At the r2SCAN level, MgCuAgZn (F-43m) shows a ⟨V_Bader⟩(Mg) of 5.6 Å3, a ⟨V_Bader⟩(Cu) of 17.8 Å3, a ⟨V_Bader⟩(Ag) of 21.9 Å3 and a ⟨V_Bader⟩(Zn) of 15.2 Å3.
At the r2SCAN level, Ca₂NiRhGa (Imm2) shows a ⟨V_Bader⟩(Ca) of 14.2 Å3, a ⟨V_Bader⟩(Ni) of 21.4 Å3, a ⟨V_Bader⟩(Rh) of 27.5 Å3 and a ⟨V_Bader⟩(Ga) of 21.4 Å3.
At the r2SCAN+rVV10 level, In6SnBi4 (P-6m2) shows a ⟨V_Bader⟩(In) of 26.5 Å3, a ⟨V_Bader⟩(Sn) of 28.6 Å3 and a ⟨V_Bader⟩(Bi) of 33.7 Å3.
According to r2SCAN, Y2AlSn (Amm2) has a ⟨V_Bader⟩(Y) of 18.6 Å3, a ⟨V_Bader⟩(Al) of 28.9 Å3 and a ⟨V_Bader⟩(Sn) of 39.5 Å3.
According to r2SCAN, ordered Sr₁.₂₅Ca₀.₇₅Si (Pm) has a ⟨V_Bader⟩(Sr) of 22.9 Å3, a ⟨V_Bader⟩(Ca) of 16.4 Å3 and a ⟨V_Bader⟩(Si) of 52.2 Å3.
At the r2SCAN level, ScZrPt2Zn2 (P-3m1) shows a ⟨V_Bader⟩(Sc) of 10.6 Å3, a ⟨V_Bader⟩(Zr) of 13.8 Å3, a ⟨V_Bader⟩(Pt) of 24.8 Å3 and a ⟨V_Bader⟩(Zn) of 13.7 Å3.
At the r2SCAN+rVV10 level, Li₂TlBr₃ (P4̄m2) shows a ⟨V_Bader⟩(Li) of 3.8 Å3, a ⟨V_Bader⟩(Tl) of 30.1 Å3 and a ⟨V_Bader⟩(Br) of 40.6 Å3.
According to r2SCAN, BaZnAlGe₂ (I4̄m2) has a ⟨V_Bader⟩(Ba) of 27.0 Å3, a ⟨V_Bader⟩(Zn) of 16.8 Å3, a ⟨V_Bader⟩(Al) of 10.4 Å3 and a ⟨V_Bader⟩(Ge) of 30.3 Å3.
According to r2SCAN, La₂Pd₆Cu (C2/m) has a ⟨V_Bader⟩(La) of 20.5 Å3, a ⟨V_Bader⟩(Pd) of 19.0 Å3 and a ⟨V_Bader⟩(Cu) of 13.5 Å3.
According to r2SCAN, Y6Ru2In (Immm) has a ⟨V_Bader⟩(Y) of 20.8 Å3, a ⟨V_Bader⟩(Ru) of 33.6 Å3 and a ⟨V_Bader⟩(In) of 43.8 Å3.
At the r2SCAN level, ordered Sr₁.₅Ca₀.₅Ag (C2/m) shows a ⟨V_Bader⟩(Sr) of 36.2 Å3, a ⟨V_Bader⟩(Ca) of 30.1 Å3 and a ⟨V_Bader⟩(Ag) of 47.1 Å3.
According to r2SCAN+rVV10, BSeF (C2/m) has a ⟨V_Bader⟩(B) of 4.7 Å3, a ⟨V_Bader⟩(Se) of 27.8 Å3 and a ⟨V_Bader⟩(F) of 16.2 Å3.